PBEsol gives Si: the Si(001) surface with 2 Cl and 2 Ge added, structure ef50ae a total energy change from the initial state of 0.13 eV.